First-principles data

crystal, space group, case, theory, computed band gap [eV]
monoclinic CdTa2O6 (cadmium metatantalate), No. 12, -, r²SCAN, 4.31
orthorhombic AuBa, No. 62, "(100) surface, film thickness 8.3 Å", PBEsol, 0.00
K3TiCl6, R-3, -, r²SCAN, 0.76
tetragonal PbPd2Ce2, No. 127, "(100) surface, film thickness 7.8 Å", HSE06, 0.00